First-principles data

With LAK on r²SCAN geometries, we obtain for a Zn atom (bonded to 5 O; to 6 O without the defect; 3.79 Å from the defect) at an O vacancy (charge +2; the missing O was bonded to 2 Ga and 1 Zn; nearest metals Zn at 1.6 Å, Ga at 2.3 Å, Ga at 2.3 Å, Ga at 2.6 Å and Ga at 3.2 Å) in InGaZnO₄ (amorphous) (remark: such values missed their lab check; a learned potential made the glass; the sign means little, as η is near 1) a ⁶⁷Zn quadrupole coupling C_Q (eQV_zz/h) of 18.3 MHz.

Calculations on a Zn atom (bonded to 4 O; 3.92 Å from the defect) at an O vacancy (charge +2; the missing O was bonded to 4 Zn; nearest metals Zn at 2.4 Å, Zn at 2.5 Å, Zn at 2.5 Å, Zn at 2.6 Å and Zn at 2.8 Å) in amorphous oxide of In and Zn in the atomic ratio 1:3 with HSE06 on r²SCAN geometries (remark: such values missed their lab check; a learned potential made the glass) yield a ⁶⁷Zn quadrupole coupling C_Q (eQV_zz/h) of -17.8 MHz.

With HSE06 on r²SCAN geometries, we obtain for a Zn atom (bonded to 4 O; 3.97 Å from the defect) at an O vacancy holding one H (charge -1; as H on metal; the missing O was bonded to 1 In and 3 Zn; nearest metals Zn at 1.6 Å, Zn at 1.8 Å, In at 2.0 Å, Zn at 2.1 Å and Zn at 3.5 Å) in amorphous In-Ga-Zn oxide (In:Ga:Zn = 1:1:4) (remark: such values missed their lab check; a learned potential made the glass; it may ionize in a larger cell; metals trap two of the electrons, and in HSE06 such forms are almost never as stable as charge +1) a ⁶⁷Zn quadrupole coupling C_Q (eQV_zz/h) of 30.1 MHz.

Calculations on a Zn atom (bonded to 4 O; 3.91 Å from the defect) at interstitial H (charge -1; as H on metal; nearest metals Zn at 1.6 Å, Zn at 1.7 Å, Zn at 2.7 Å, Zn at 2.8 Å and In at 2.8 Å) in amorphous oxide of In and Zn in the atomic ratio 1:5 with HSE06 on r²SCAN geometries (remark: such values missed their lab check; a learned potential made the glass; usually not the lowest form at this charge) yield a ⁶⁷Zn quadrupole coupling C_Q (eQV_zz/h) of 22.5 MHz.